{"formula": "calcium manganese rhodium arsenide (CaMnRhAs2)", "sg": "I-4m2", "xc": "r2SCAN", "product of resistivity and electron mean free path along the least favourable axis [×10⁻¹⁶ Ω m²]": 33.6}
{"formula": "C13H18N8", "sg": "P-1", "xc": "r2SCAN+rVV10", "electron effective mass [m_e]": 2.90}
{"formula": "La4MgAl", "sg": "C2/m", "xc": "r2SCAN", "enthalpy of formation [eV per atom]": -0.17}
{"formula": "Sr2H3Br", "sg": "P-3m1", "xc": "r2SCAN+SOC", "spin-splitting energy ΔE (VB) [meV]": 0.00, "linear-in-k valence-band spin-splitting parameter [eV Å]": 0.00, "conduction-band spin splitting Δc [meV]": 0.00, "linear spin-splitting coefficient of the conduction band [eV Å]": 0.00}